First-principles data

1. N replacing O near the interface of an amorphous HfO₂ layer on amorphous SiO₂, 0.7 Å from interface 1 in a-HfO₂, coordinated by 1 Hf and 1 Si: DFT (r2SCAN) (remark: one site in one model; shallow levels aren't counted) stable charge with the Fermi level at the VBM of amorphous HfO2 2 e, stable charge with the Fermi level at the CBM of amorphous HfO2 -1 e
2. complex of a regular Si–Si bond and added N close to the Si(001)–SiO₂ interface (structural model 3), at a depth of 1.6 Å in the Si from interface 1: TASK (remark: one site in one model; shallow levels aren't counted; the defect moves or rebonds away from this site; its rebonding leaves an atom further out short of a bond) stable charge with the Fermi level at the VBM of Si 1 e, stable charge with the Fermi level at the CBM of Si -1 e
3. C (Fd-3m), Be on C's site next to a vacancy of C, net spin 1 μB at charge -1 and 2 μB at charge -2: HISS (remark: such values missed their lab check) vertical emission energy if radiative (electron capture at charge -1) 2.86 eV, vertical photoionization energy (electron release from charge -2) 3.26 eV, vertical emission energy if radiative (hole capture at charge -2) 2.76 eV, vertical photoionization energy (hole release from charge -1) 3.16 eV
4. (111) SrO/BaO superlattice in the rock-salt structure, stress-free R3̄m phase, 3/1 cation-plane repeat, pseudocubic a ≤ b ≤ c, monodomain, clamped (constant strain) at 0 K: DFT (LDA) (remark: not checked against measurements) permittivity between fields of ±1 MV/cm (normal to the layers) 24.2, polarization induced by 1 MV/cm (normal to the layers) 2.05 μC/cm², energy density stored at 1 MV/cm (normal to the layers) 1.03 J/cm³
5. amorphous Si₃N₄ surface carrying 4.3 × 10¹⁴ NH₂/cm² and 4.3 × 10¹⁴ NH/cm², band of the antisymmetric N-H stretch of hydrogen-bonded NH2 bonded to Si (one mode per cell) at the reacting site after the step N-H* + SiMe3(NMe2) → N-SiMe3* + HNMe2, in-plane cell area of 1.2 nm²: rev-vdW-DF2 (remark: not checked against measurements; one small patch, and a learned potential made the glass; the product may have lower forms) infrared intensity (per cell, field normal to the surface) 1.2 km/mol
6. monoclinic ZrO₂, C_O-Si_Zr associate, charge +3, spin 1/2, on the O site with 3 Zr at a mean 2.09 Å, about C1 symmetry, nucleus: C with 2 O at 1.33 to 1.37 Å, 1 Si at 1.85 Å and 1 Zr at 2.73 Å, part of the defect and with the most spin: hybrid DFT (HSE06) principal ¹³C hyperfine value (smallest in size) 55.4 MHz, principal ¹³C hyperfine value (middle in size) 56.4 MHz, principal ¹³C hyperfine value (largest in size) 215 MHz, core-polarization part of the isotropic ¹³C hyperfine coupling -58.6 MHz
7. reaction Co(iPr-amd)2* → Co(iPr-amd)* + iPr-amd* on Co/Si-terminated CoSi(100) precovered with 10.2 H per nm², 1.56 nm² cell, iPr-amd: N,N'-diisopropylacetamidinate: harmonic transition-state theory on rev-vdW-DF2 (remark: this method missed its lab check on clean surfaces' barriers; only an estimate, as no saddle converged; may be too fast, as any rise to the separated fragments isn't counted) log10 of the reaction probability per collision from the gas (300 °C, if the layer doesn't block it) 0.0
8. rutile TiO₂ (P4₂/mnm), Mo_Ti, charge +1, spin 1/2, about Cs symmetry, nucleus: Ti with 6 O at 1.93 to 2.01 Å, 3.61 Å from the atom with the most spin, mean of 2 alike: DD-PBE0 on HSE06 geometries (remark: not checked against measurements; its structure isn't quite that of the measured centre) quadrupole coupling eQVzz/h of ⁴⁷Ti -17.9 MHz
9. defect-free fcc Cu, tensile test along the (001) normal at 0 K with fixed in-plane lattice parameters and no shear, slip prevented by using the smallest cell, tension taken as positive: DFT (PBEsol) normal stress (at 33.75% strain) 28.0 GPa, normal stress (at 34.5% strain) 28.0 GPa, normal stress (at 36% strain) 27.8 GPa, normal stress (at 39% strain) 27.4 GPa, normal stress (at 42% strain) 26.7 GPa
10. zinc-blende GaAs (F4̄3m), Nᵢ, charge 0, C2v symmetry, local vibrational mode: the 3rd highest of 3, mostly of atoms other than the defect's N: PBEsol at r²SCAN's lattice (remark: may lie within the host's longitudinal optical band) harmonic wavenumber (64-site cell, one k-point) 283 cm-1
11. amorphous Si₂N₂O surface bearing 1.7 NH₂ groups, 3.4 OH groups and 3.4 NH groups per square nanometer, etch step (*N)(*O)2Si(OH) + H2O(g) → (*O)2Si(OH)2 + *NH (H2O breaking the Si-N back bond), Si site, reactant r(Si-O) = 1.62, 1.63, 1.63 Å and r(Si-N) = 1.71 Å, rupture of the 1.71 Å bond, A_cell = 1.18 nm²: HSE06-D3(BJ)//r²SCAN+rVV10 (remark: not checked against measurements; its edge-sharing tetrahedra may be unusually reactive; one patch of a glass that a learned potential made; one site of one small amorphous model; the surface is metastable, as it has a lower form) reaction energy (from the separated reactants to the product) -0.22 eV
12. one carbon atom introduced into the amorphous Ta₅₀Si₂₀N₃₀ structure, results from individual cells averaged: DFT (r2SCAN) (remark: not checked against measurements; a cell of the glass isn't fully settled; the settled glass's own saddles weren't calculated, which makes the barrier unsure; a most stable site has a host atom moved to another place, and a lower one may have been missed; a learned potential made the glass) zero-point correction to the activation energy of diffusion -0.02 eV